compound; symmetry; method; result
BaPtZn3; Imma; r²SCAN; "Ba 5d PDOS at E_F (states/eV/Ba atom) 1.35; Pt 5d PDOS at E_F (states/eV/Pt atom) 0.29; Zn 3d PDOS at E_F (states/eV/Zn atom) 0.012"
Ti-umbite (K2TiSi3O9·H2O); -; r²SCAN; "hole effective mass along the a axis 7.8 mₑ; hole mass along the b-axis 35 mₑ; effective mass of holes in the c direction 37 mₑ"